Calculated properties

monoclinic Ni2CuAuTe8 (C2/m) / r2SCAN meta-GGA / near-Fermi-level density of states (DOS, window half-width ≈ 0.4 eV): 0.522 states/eV per atom / mixing energy relative to NiAuTe4 and NiCuTe4 in the P2/m structure: 4.252 meV/atom
tetragonal Mg4IrZn (I4/m), Rh replacing Ir, 1 in 10 / rev-vdW-DF2 / near-Fermi-level density of states (DOS, window half-width ≈ 0.4 eV): 0.432 states/eV per atom